## Sc6Au5Ga (Cmmm), (010) surface, 14.3 Å film
MACE-MPA-0 (machine-learned potential) results
surface energy: 0.96 J/m²

## thortveitite-type indium disilicate, $\mathrm{Nb_{Si}}$, doped with 25% niobium
r2SCAN meta-GGA results
remark: doubtful: the moment doesn't fit the electron count, so bands are partly filled on this k-mesh
net spin moment of the cell: 0.835 μB
largest spin moment on one atom: 0.376 μB

## Y2PdGe (Amm2), (010) surface, 7.7 Å film
MACE-MPA-0 (machine-learned potential) results
surface energy: 1.15 J/m²

## HfZr3S6 (C2/m), (010) surface, 16.0 Å film
HSE06 hybrid DFT results
work function: 4.01 eV

## ZrS$_3$ (zirconium trisulfide) (P2$_1$/m), sheet, 2L
r2SCAN+D3(BJ) results
mean distance to the nearest neighbour: 2.332 Å
height between the outermost atoms: 14.84 Å
mean spacing of the layers: 8.937 Å

## Cu2HgSnSeS3 (Cm)
HSE12 results
remark: doubtful: it includes the strain energy of another functional's geometry
energy of mixing from Cu2HgSnSe4 and Cu2HgSnS4 in the I-42m structure: 3.170 meV/atom

## VWPt6 (P-6m2, #187), neutral antisite vanadium on the platinum sublattice (site 1 of 2), periodic cell with 24 atoms
HISS results
density of states within about 0.4 eV of the Fermi level: 0.391 states/eV per atom

## CdGaAsS (R3m)
GGA-PBEsol results
mean electron mass: 0.04 electron masses

## RbMgBO3 (P213), neutral O vacancy, 24-atom cell
EV93 results
median energy of the optical transitions: 11.34 eV

## Ti3Ta2Nb2N7 (Cm), neutral Ta vacancy (site 1 of 2), 42-atom cell
optB88-vdW results
density of states within about 0.4 eV of the Fermi level: 0.453 states/eV per atom

## ordered Hf$_{0.5}$Zr$_{0.5}$NbN$_2$ (P3m1), $\mathrm{Bi_{Nb}}$ (site 1 of 2), site fraction 1/8
HISS results
density of states within about 0.4 eV of the Fermi level: 0.153 states/eV per atom

## Cs$_3$FeBr$_5$ (I4/mcm)
HSE06 hybrid DFT results
calculated gap between filled and empty levels: 3.411 eV
largest spin moment on one atom: 3.618 μB

## CoPd$_7$ (C2/m), $\mathrm{Fe_{Co}}$, site fraction 1/4
r2SCAN meta-GGA results
lattice constant a: 5.496 Å
lattice constant b: 5.493 Å
lattice constant c: 8.219 Å
mean distance from the doped site to its 12 nearest neighbours: 2.714 Å
change in volume per atom: 0.074 %

## Y$_2$RhGa$_6$ (P$\bar{3}$), neutral $\mathrm{Rh_{Y}}$, 27-atom simulation cell, with respect to the elemental phases
r2SCAN+SOC results
defect formation energy: 1.89 eV

## C40 tantalum disilicide (P6$_4$22)
SG4 results
density of states within about 0.4 eV of the Fermi level: 0.301 states/eV per atom

## Cs2GeBrCl4I (I4mm)
DFT-LDA results
mean electron mass: 0.45 electron masses

## Cd$_2$SnSe$_4$ (I$\bar{4}$)
PET-OMAD-S (machine-learned potential) results
shear modulus (Hill average): 15.06 GPa
Young's modulus (Hill average): 38.74 GPa
elastic constant C11: 43.50 GPa
elastic constant C12: 29.31 GPa
elastic constant C13: 22.07 GPa
elastic constant C33: 39.78 GPa

## Ni$_6$AuIn$_4$Bi (P$\bar{6}$m2), $\mathrm{Pb_{In}}$ (site 2 of 3), site fraction 1/12
r2SCAN meta-GGA results
substitution energy: 0.46 eV

## Mg$_3$Zr$_2$ (R$\bar{3}$m)
HSE06 hybrid DFT results
calculated band gap: 0.00 eV

## Sr$_4$CaZn (1 1 0) (P4/mmm), 11.1 Å thick
HSE06 hybrid DFT results
remark: doubtful: it includes the strain energy of another functional's geometry
surface energy: 0.39 J/m²

## MgTiTa (1 1 0) (P4/nmm), 6.9 Å thick
r2SCAN meta-GGA results
density of states within about 0.2 eV of the Fermi level: 1.158 states/eV per atom

## Cu3Au-type PtCu$_3$ (1 1 1), 6.4 Å thick
r2SCAN meta-GGA results
surface energy: 1.61 J/m²

## TiTa$_4$NbC$_6$ (P3m1), neutral $\mathrm{Ta_{Nb}}$, 48-site supercell
GGA-PBEsol results
density of states within about 0.4 eV of the Fermi level: 0.319 states/eV per atom

## β-WB (Cmcm), (100) surface, 9.5 Å film
r2SCAN meta-GGA results
calculated band gap: 0.00 eV
lab value: bulk WB (β, orthorhombic Bf CrB-type, Cmcm): band gap 0 eV (metallic, no gap)

## NaBa$_4$CuC$_2$O$_{10}$ (I$\bar{4}$2m), neutral $\mathrm{O_{i}}$, 36-atom simulation cell, with respect to the elemental phases
r2SCAN meta-GGA results
defect formation energy: 1.05 eV

## ordered Y$_4$Ge$_{2.5}$Sn$_{0.5}$ (I$\bar{4}$), neutral $\mathrm{Sn_{Ge}}$ (site 1 of 2), 28-site supercell
GGA-PBEsol results
density of states within about 0.4 eV of the Fermi level: 0.448 states/eV per atom

## Pt$_2$Pd$_7$ (10$\bar{1}$0) (P$\bar{6}$2m), 13.1 Å thick
r2SCAN meta-GGA results
surface energy: 1.59 J/m²

## RhPt$_2$ZnO$_6$ (Cmmm), $\mathrm{Se_{O}}$ (4-fold site), site fraction 1/18
PBEsol+DMFT results
largest lasting moment of a d shell in the paramagnet: 0.624 μB
largest instantaneous moment of a d shell: 1.397 μB

## ScCu$_9$Al$_2$ (C2/m), neutral $\mathrm{V_{Cu}}$ (6-fold site), 36-atom simulation cell, with respect to the elemental phases
BEEF-vdW results
remark: doubtful: it includes the strain energy of another functional's geometry
defect formation energy: -0.69 eV

## RbEuS$_2$ (R$\bar{3}$m)
HISS results
largest spin moment on one atom: 6.062 μB

## BeZn3Se4 (P-43m), S substituting for Se, 1 in 16
GGA-PBEsol results
substitution energy: -0.33 eV

## ScRuNiSi$_2$ (1 0 0) (I$\bar{4}$m2), 7.7 Å thick
r2SCAN meta-GGA results
mean distance to the nearest neighbour: 2.394 Å
distance between the film's outermost nuclei: 6.031 Å
shortest distance between two atoms: 2.241 Å